Calculated properties

Within r2SCAN meta-GGA, ThOs2 [Fd-3m] is found to have a magnetization M of 0.00 μB per atom. cubic Y₃InO [Pm-3m] was studied in r2SCAN meta-GGA, where its magnetization M equals 0.00 μB per atom. Within HSE06+D3, rhombohedral (SOF₃)(BF₄) [R3m] is found to have a magnetization M of 0.00 μB per atom. ScNbO4 [I41] was studied in HSE06 hybrid DFT, where its magnetization M equals 0.00 μB per atom. rhombohedral Zn₂SiS₂ [R3m] was studied in r2SCAN meta-GGA, where its magnetization M equals 0.00 μB per atom. Within r2SCAN meta-GGA, tetragonal NaTlGa₂Te₄ [P4/mcc] is found to have a magnetization M of 0.00 μB per atom. Within r2SCAN meta-GGA, TaNb6Cd7 [Amm2] is found to have a magnetization M of 0.00 μB per atom. tetragonal Os₃Al₂Ge₂Si [P-4n2] was studied in HSE06 hybrid DFT, where its magnetization M equals 0.00 μB per atom. trigonal Ga₁₀ON₈ [P3m1] was studied in r2SCAN meta-GGA, where its magnetization M equals 0.00 μB per atom. cubic Hf₂WOs [Fm-3m] was studied in r2SCAN meta-GGA, where its magnetization M equals 0.00 μB per atom. orthorhombic PtGeSe [Pca2₁] was studied in r2SCAN+rVV10, where its magnetization M equals 0.00 μB per atom. Within vdW-DF-cx, orthorhombic PaTe₅ [Cmcm] is found to have a magnetization M of 0.00 μB per atom. Within r2SCAN meta-GGA, orthorhombic Cs₃Ag [Cmcm] (remark: the magnetic order is undecided) is found to have a magnetization M of 0.05 μB per atom. Within HSE06+D3, rhombohedral Cu₂VTe₂ [R-3m] is found to have a magnetization M of 0.00 μB per atom. Within r2SCAN meta-GGA, monoclinic Al₂Ge₂O₇ [C2/c] is found to have a magnetization M of 0.00 μB per atom. BiVO4 [P21/c] was studied in r2SCAN+U, where its magnetization M equals 0.00 μB per atom. trigonal GeO₂ [P-31m] was studied in HSE06 hybrid DFT, where its magnetization M equals 0.00 μB per atom. spinel MgRh₂O₄ was studied in r2SCAN+rVV10, where its magnetization M equals 0.00 μB per atom. Within r2SCAN meta-GGA, triclinic K₄MgP₁₄ [P1] is found to have a magnetization M of 0.00 μB per atom. Within r2SCAN+rVV10, orthorhombic K₂CdGeO₄ [Pca2₁] is found to have a magnetization M of 0.00 μB per atom. trigonal Zr₅Cl₄ [P-3m1] was studied in r2SCAN meta-GGA, where its magnetization M equals 0.00 μB per atom. Within r2SCAN meta-GGA, FeSbAs [Pmn21] is found to have a magnetization M of 0.00 μB per atom. Within r2SCAN meta-GGA, orthorhombic FeAl₃Si₂ [Pbcn] is found to have a magnetization M of 0.00 μB per atom. Within r2SCAN+rVV10, MgCd2Sb2 [P42/nmc] is found to have a magnetization M of 0.00 μB per atom. cubic LiDy₂Rh [Fm-3m] was studied in DFT (PBEsol) (remark: 4f moments left out), where its magnetization M equals 0.00 μB per atom. Within r2SCAN+rVV10, rhombohedral Na₂NbN₂ [R-3m] is found to have a magnetization M of 0.00 μB per atom. Within r2SCAN meta-GGA, hexagonal MgV₂N₃ [P6₃/mmc] (remark: the magnetic order is undecided) is found to have a magnetization M of 0.11 μB per atom. Hg2GaTe3I [Pmn21] was studied in r2SCAN+rVV10, where its magnetization M equals 0.00 μB per atom. tetragonal Ag₂SiAs₂ [I-42d] was studied in r2SCAN meta-GGA, where its magnetization M equals 0.00 μB per atom. CdSiSb2 [I-42d] was studied in HSE06 hybrid DFT, where its magnetization M equals 0.00 μB per atom. Within r2SCAN meta-GGA, cubic TaW [Fd-3m] is found to have a magnetization M of 0.00 μB per atom. Within vdW-DF-cx, 3R-Ta₂CS₂ [R-3m] is found to have a magnetization M of 0.00 μB per atom.